DFT results

At the r2SCAN with HSE06 band edges level, boron incorporated on the phosphorus sublattice in ordered In$_{0.25}$Al$_{0.75}$P (P$\bar{4}$3m) (ordered alloy, under the most favorable growth conditions for the defect, Δμ_B = -0.25 eV and Δμ_P = -0.76 eV relative to the elemental phases) (remark: the defect may not keep this charge in a larger cell; not checked against measurements) shows a defect formation energy at the valence band maximum (q = +3) of 3.98 eV.
According to LAK on r2SCAN geometries, an H atom (of a hydroxyl; nearest O at 0.976 and 2.01 Å; its O has Zn at 1.98 Å (which has 5 O), Zn at 2.19 Å (5 O), In at 2.28 Å (4 O)) at interstitial H (charge -1; as a hydroxyl; nearest metals Zn at 2.5 Å, Zn at 2.7 Å, In at 2.7 Å, In at 3.0 Å and In at 3.0 Å) in amorphous indium-zinc oxide (2:1 In:Zn) (remark: such values missed their lab check, which had only other elements; a learned potential made the glass; the structure isn't a minimum in HSE06; it may ionize in a larger cell; metals trap two of the electrons, and in HSE06 such forms are almost never as stable as charge +1; includes a lasting rearrangement of the glass) has a C_Q(²H) of 0.259 MHz and a quadrupole asymmetry parameter η of 0.02.
At the r²SCAN level, a PKA on the Sb sublattice of diantimony tritelluride (tetradymite-type (R-3m), 6-fold Te coordination of the PKA, 140 atoms, 0 K, r2SCAN+rVV10 lattice constants, PKA launched ~3° from the bond vector to one neighbour, 3° from the nearest PKA→neighbour bond vector, polar angle 54° from c, passing 0.1 Å from the Te atom 3.0 Å along its path, one run with E$_{PKA}$ = 14.3 eV) (remark: not checked against measurements) shows a stored energy of the relaxed damage of 3.24 eV.
According to r2SCAN on HSE06 geometries, ruthenium incorporated on the aluminum sublattice in wurtzite aluminium nitride (P6$_3$mc) (charge 0, spin 1/2, about C1 symmetry, nucleus: N with 3 Al at 1.84 to 1.88 Å and 1 Ru at 2.02 Å, 2.02 Å from the atom with the most spin, the lower in isotropic coupling's size of 2 such) (remark: in a test radical the isotropic part was over 25% off the all-electron value) has an a$_{iso}$(¹⁴N) of 8.51 MHz and a dipolar hyperfine coupling T of ¹⁴N (A∥ = A$_{iso}$ + 2T) of 4.53 MHz.
At the HSE06 level, B on Si's site next to Te on Si's site in diamond cubic Si (Fd-3m) (charge 0, spin 1/2, about Cs symmetry, nucleus: Te with 1 B at 2.40 Å and 3 Si at 2.64 to 2.66 Å, part of the defect, 2.66 Å from the atom with the most spin) (remark: the cell is far too small for this state; sensitive to the k-mesh; the isotropic part lacks core polarization; in a test radical the isotropic part was over 25% off the all-electron value) shows a smallest-magnitude principal value of the ¹²⁵Te hyperfine tensor of -2990 MHz, a ¹²⁵Te A$_{yy}$ (principal hyperfine value intermediate in magnitude) of -3001 MHz and a principal hyperfine constant A of ¹²⁵Te with the greatest absolute value of -3023 MHz.
At the r2SCAN+rVV10 level, the reaction Si-N + HBr → Si-Br + H-N of one molecule with one Si-N bond in glassy Si$_4$O$_5$N$_2$ (for one 1.62 Å Si–N bond chosen for its low-energy transition state, attacked Si coordinated by 4 N, leaving N by 2 Si, Si–N–Si angle 142°) (remark: a learned potential made the glass; the highest of 2 saddles; the attacked bond doesn't fully break) shows a ZPE correction to the TS energy (relative to the gas-phase molecule and the empty glass) of 0.04 eV.
At the optB86b-vdW on r2SCAN geometries level, rhenium incorporated on the hafnium sublattice in hafnium(IV) carbide (Fm$\bar{3}$m) (rich limits from the elemental reference phases or the onset of spontaneous vacancy formation, neglecting secondary compound phases) (remark: not checked against measurements) shows a dissolution energy of Re from bulk Re (Hf-rich) of 2.45 eV and a dissolution energy of Re from bulk Re (C-rich) of 1.03 eV.
At the r2SCAN+rVV10 on rescaled r2SCAN geometries level, nitrogen trapped by the molybdenum vacancy in molybdenum hemicarbide (Pbcn) (N coordination: 5 Mo, host C off-site) (remark: not checked against measurements; the lowest interstitial has a host atom off its site, which may take a high barrier to reach; in the undisturbed crystal it would dissolve less, bind to vacancies more strongly and perhaps move faster) shows a ZPE-uncorrected E$_{bind}$(N_i–vacancy) with attraction taken as positive of 1.02 eV and a N–vacancy binding energy (relative to interstitial N, positive for attraction, with r2SCAN ZPE correction) of 1.01 eV.
At the rev-vdW-DF2//r2SCAN+rVV10 level, the reaction 1/2 O2(g) → O(surface) on Ir(100) surface carrying 13.6 adsorbed oxygen atoms per nm², with no termination before adsorption (1.18 nm² slab cell) (remark: r2SCAN+rVV10 missed its lab check) shows a coverage-averaged reaction energy, 0 → this coverage of -1.72 eV and an avg. reaction energy, initial coverage 10.2 nm⁻², final coverage as stated of -1.41 eV.
At the r²SCAN level, BP (F-43m) with Si replacing 1.56% of the P atoms (6.7×10²⁰ cm⁻³) (periodic neutral impurities, r2SCAN lattice of the undoped host, spin-orbit coupling neglected) (remark: the same calculation in HSE06 missed its lab check) shows a rigid-band optical mass of the undoped host at the same hole density of 0.394 mₑ and an unscreened plasma energy of the undoped host in the rigid-band approximation at the same hole concentration of 1.53 eV.
According to r2SCAN+rVV10//rev-vdW-DF2, the reaction Mo((CH3)3CN)2(N(CH3)2)2* → Mo((CH3)3CN)(N(CH3)2)2* + (CH3)3CN* on Mo(321) precovered with 9.0 NH per nm² (1.67 nm² cell) (remark: the same calculation in rev-vdW-DF2 missed its lab check on clean surfaces' barriers; the barrier may be far too high, as the path may not begin at the reactant's lowest pose; the layer rearranges into a higher form than its reference, and a lower one may exist; the search may have missed a lower arrangement of the layer; DFT didn't follow the whole path) has an E$_a$,app (from the gas-phase reactant) of -0.02 eV.
At the TASK on r2SCAN geometries level, AlAs (F-43m) with Te replacing 1.56% of the As atoms (3.4×10²⁰ cm⁻³) (periodic neutral impurities, r2SCAN lattice of the undoped host, spin-orbit coupling neglected) (remark: the same calculation in HSE06 missed its lab check) shows a calculated E$_g$(charged) − E$_g$(neutral) for the undoped host with as many extra electrons in jellium of -0.028 eV, an electron optical effective mass (undoped host, same electron concentration, jellium background) of 0.358 mₑ and an intraband plasma frequency of the pure host at equal electron doping with a homogeneous neutralizing background of 1.15 eV.
At the r2SCAN+rVV10//rev-vdW-DF2 level, Ni(CH$_3$N(CH$_2$)CH$_2$CH$_2$N(CH$_3$)CH$_3$)Cl$_2$* dissociation to NiCl$_2$* and CH$_3$N(CH$_2$)CH$_2$CH$_2$N(CH$_3$)CH$_3$* on Al-terminated NiAl(100) (remark: the same calculation in rev-vdW-DF2 missed its lab check) shows an E$_a$ from the adsorbed reactant of 0.93 eV.
According to PBE0-D3(BJ) on r2SCAN+rVV10 geometries, the reaction Si-Si + HCl → Si-Cl + H-Si of one molecule with one Si-Si bond in amorphous SiOₓ with x = 1.75 (modelled as Si40O70) (at one 2.29 Å bond picked as typical, with the attacked Si bonded to 3 O and 1 Si, and the leaving Si to 3 O and 1 Si at angles of 108°, 109° and 111° to the bond) (remark: not checked against measurements; the glass is a bond-switching model) has an energy of the pre-reaction complex relative to the gas-phase molecule and the bare glass of -0.41 eV.
At the ωB97M-V/SMD//B3LYP-D4 level, the aqueous YF$_2$(H$_2$O)-OY(OH)$_2$(H$_2$O) + HF reaction (Y–O cleavage, Y$_2$O$_3$ cluster model) (3 extra explicit H2O, [etchant] = 1 M, incoming ligand coordinates to the metal first) (remark: this method missed its lab check; the metal has fewer neighbors than in many solids, so may react far more easily than its film; the metal may hold too few waters; ωB97M-V's barriers on metals are below measured ones; forms with a further bridge, which can be much lower, were left out) shows a ΔG‡ at 25 °C (maximum rise in G from the reactants or any prior minimum) of 36.1 kJ/mol and a base-10 logarithm of the per-bond Eyring rate in s⁻¹ at 25 °C and an etchant concentration of 1 mol L⁻¹ of 6.5.
According to ωB97X-D3(BJ), the gas-phase reaction of Ir(Me-amd)(CO) with Si$_2$H$_6$ by oxidative addition to form Ir(Me-amd)(SiH$_3$)$_2$(CO) (Me-amd: N,N'-dimethylacetamidinate) has a cleaved Si-Si bond distance in the product of 2.84 Å, a Si–Si Mayer bond order in the product (cleaved bond) of 0.23, a d(Ir–Si) of the new bond in the product of 2.32 Å and a Hirshfeld charge on Ir in the product of 0.09 e.
According to HSE06 at r2SCAN's lattice, oxygen incorporated on the carbon sublattice neighboring hydrogen at an interstitial site in 3C-carborundum (3C structure, +1 charge state, C2v site symmetry) has an average distance between the defect H and its 2 neighbouring Si atoms in a supercell of 90 lattice sites sampled at a single k-point of 1.617 Å and an average distance between the defect O and its 2 neighbouring Si atoms in a supercell of 90 lattice sites sampled at a single k-point of 1.703 Å.
According to ωB97X-D3(BJ), the reactant adduct in the vapor-phase protolysis step NbCl$_5$ + CH$_3$SH → Nb(CH$_3$S)Cl$_4$ + HCl (singlet state) has an entropy change from the isolated reactants at 298 K and 1 bar of -154.9 J/(mol K) and a Hirshfeld charge of the first reactant fragment of -0.23 e.
According to RPBE, an adsorbed Ag monomer on Cu(111) stretched biaxially by 3% (remark: the same calculation in r2SCAN+rVV10 missed its lab check on metal adatoms) has an E$_{ad}$, free-atom reference (negative for exothermic adsorption) of -1.786 eV.
At the r2SCAN molecular dynamics level, one impact of a neutral 25 eV Ar atom on bare amorphous Al$_2$O$_3$ (θ = 0°, impact point 0.1 Å from the topmost atom, O, trajectory 0.10 Å from top-level O and 1.49 Å from Al lying 0.5 Å beneath the top, T = 0 K) (remark: one trajectory, not a mean; a learned potential made the glass) shows a max. Ar depth relative to the highest host atom (positive below, negative above) of 0.07 Å, a shortest distance reached between the projectile and any aluminum atom of 2.00 Å and a shortest distance reached between the projectile and any oxygen atom of 1.62 Å.
At the r2SCAN ΔSCF on r2SCAN+rVV10 geometries level, a surface Ta atom (bonded to 5 N and H, and to C of the adsorbate; 0.7 Å below the adsorbate-free surface's top heavy atom; one of 2 alike) beside intact adsorbed InMe3 on distorted, bare (100) slab of cubic TaN (coverage 0.65 × 10¹⁴ cm⁻²) (remark: its lab check passed, but had no case like this; the thin slab distorts; the surface is metastable, as it has a lower form; the slab is probably too thin, so it may be 0.4 eV off; its calibration, in a metal, may not carry over; at best metastable, as a reacted form is lower) shows a Ta 4f7/2 binding energy (referenced to the Fermi level, calibrated to one measured line) of 23.97 eV.
At the HSE06 on r2SCAN geometries level, an extra Ga atom in amorphous Y2O3 (charge +3, Fermi level at mid-gap, mean over cells' lowest sites) (remark: not checked against measurements; a learned potential made the glass) shows a solution energy relative to an isolated Ga atom of -4.36 eV.
At the r2SCAN+rVV10 level, Li-In co-doped wurtzite ZnO with 25% Li and 25% In on the cation sites (zero stress, one Zn$_{24}$Li$_{12}$In$_{12}$O$_{48}$ SQS supercell, coherent switching path through the planar layered-hexagonal structure) (remark: this method missed its lab check; real films switch at far lower fields) shows an intrinsic E$_c$ from the steepest slope of the path (forward) of 5.7 MV/cm and a backward intrinsic coercive field (maximum-slope estimate from the switching path) of 6.5 MV/cm.
At the HSE06 level, N_O point defect close to the interface of amorphous SiO$_2$ on amorphous InGaZnO$_4$ (layer: amorphous InGaZnO$_4$, distance from interface 1: 0.8 Å, bonded atoms: 1 Ga + 1 In + 1 Si) (remark: one site in one model; a metastable level; the glass itself may hold the carrier; includes a wider rearrangement of the stack; not converged with the cell's size; this method missed its lab check; includes rebonding) shows a vertical transition level relative to the a-InGaZnO$_4$ valence band maximum, q = +2 → +3 of 0.44 eV, an E(q = +3, geometry of q = +2) − E(q = +3, relaxed geometry) of 2.07 eV and a mass-weighted distortion ΔQ (+3/+2) of 14.0 amu^½ Å.